According to r2SCAN, interstitial Ta in wurtzite GaN (P63mc) (net spin 0 μB at charge +5 and 1 μB at charge +4) (remark: the same atoms are lower as another defect; an unsure charge correction; from an extrapolated curve; such barriers missed their lab check, and real ones can be far lower) has a classical electron capture barrier at charge +5 from the configuration coordinate diagram of 0.85 eV.

According to HSE06, Mg on In's site next to a vacancy of O in bixbyite In2O3 (Ia-3) (on the In site with 6 O neighbours at a mean 2.19 Å, net spin 1 μB at charge +2 and 0 μB at charge +1, in a metastable form at charge +1) (remark: the host also self-traps holes; such barriers missed their lab check, and real ones can be far lower) has a classical activation energy for hole capture at charge +1, from the CC diagram of 0.17 eV.